DFT results

Within PBE, Ti2CrN3 in Immm (applied [100]–[010] shear of +1.5%) is found to have a mean distance to the nearest neighbour of 2.080 Å, a shortest distance from N to its first shell of neighbours of 2.070 Å and a longest distance from N to its first shell of neighbours of 2.153 Å.

Within PET-OMat-S (machine-learned potential), Fe2MnPt3Ni2 in Cmmm is found to have a formation energy of -0.19 eV per atom.

TlSe-type TlInTe2 in I4/mcm was studied in GLLB-SC, where its mean electron effective mass equals 0.17 electron masses.

Within HSE06+D3(BJ), wurtzite GaN in P63mc ((0001)-plane biaxial strain: -1%) is found to have a theoretical band gap of 3.04 eV. In experiments on unstrained GaN (hexagonal, P63mc), the band gap is 3.4 eV.